{"formula": "silver indium antimonide (Ag₄InSb)", "sg": "F4̄3m", "xc": "DFT-r2SCAN", "400–700 nm absorption cross section per volume of a sphere in water in the small-particle limit [μm²/μm³]": 13, "700–1350 nm absorption cross section per volume of a sphere in water in the small-particle limit [μm²/μm³]": 4.4}
{"formula": "LiTaO3", "sg": "P4mm", "xc": "DFT-r2SCAN", "C11 [GPa]": 354, "C12 [GPa]": 52.3, "C13 [GPa]": 99.0, "C33 [GPa]": 216, "C44 [GPa]": 48.1, "C66 [GPa]": 104}
{"formula": "Ba₃(PSe₄)(PO₄)", "sg": "P1̄", "xc": "r2SCAN + spin-orbit coupling", "r2SCAN-calculated gap including spin-orbit effects [eV]": 1.76}
{"formula": "pyrargyrite silver orthothioantimonite", "xc": "r2SCAN + spin-orbit coupling", "r2SCAN-calculated gap including spin-orbit effects [eV]": 1.12, "measured": "band gap = 1.8 eV (pyrargyrite)"}